Task: estimate the ωB97X-D3(BJ) result for gaseous Zr(tBu)(OMe)3⁻ (doublet, anion of: (tert-butyl)trimethoxozirconium) (remark: the ion is at best metastable).
Answer: r(Zr-C) (center to ligand) 2.327 Å, center-to-ligand d_min(Zr–O) 1.999 Å, longest Zr(center)–O(ligand) distance 2.016 Å, smallest C–Zr–O valence angle 90 °, maximum C-Zr-O angle 127 ° and smallest O–Zr–O bond angle 98 °